{"compound": "ordered Rb2Se0.5Te0.5", "space_group": "R-3m", "method": "r²SCAN+D4", "remark": "doubtful", "directional harmonic mean hole mass ⟨1/mh*⟩⁻¹ [m₀]": 2.654}
{"compound": "ScY2AlN4", "space_group": "I-4", "method": "MACE-MPA-0 (machine-learned potential)", "atomic volume [Å^3/atom]": 15.3}
{"compound": "CoCuIn3", "space_group": "P3m1", "system": "+2% biaxial strain in the (11-20) plane", "method": "SevenNet-0 (machine-learned potential)", "strain energy [meV atom⁻¹]": 4.141, "half-trace of the in-plane stress tensor (compression negative) [GPa]": 1.658}
{"compound": "Ba3La4O9", "space_group": "R-3", "method": "rVV10", "calculated Eg^dir [eV]": 2.660}